First-principles data

PBEsol ΔSCF on r²SCAN geometries gives an Ir_Ga center in wurtzite GaN (P6_3mc) (charge +2, atom: Ir with 4 N at 1.93 to 1.98 Å, part of the defect) (remark: such values missed their lab check, which had only other elements; the frozen core may make Ir's shifts too large) an Ir 4f binding energy minus that of interstitial iridium in charge state +1 of 2.55 eV.